With SCAN+rVV10, we obtain for In2Al4P5Sb (P3m1) (remark: doubtful: it includes the strain energy of another functional's geometry) a formation energy per atom of -0.47 eV per atom.